| crystal | system | functional | remark | adsorption energy (negative if bound) [eV] |
|---|---|---|---|---|
| MeOH adsorbed on Si(100)-(2×1), with one OH and one H on each dimer, and every OH on the same side of the row | molecular adsorption, coverage 0.85 nm⁻² | HSE06-D3//r2SCAN+rVV10 | not checked against measurements | -0.74 |